{"compound": "tavorite LiVPO4F", "method": "PBEsol+U+V (each end's U and V by linear response)", "mean voltage for removing all the Li, by PBEsol+U+V [V]": 4.42}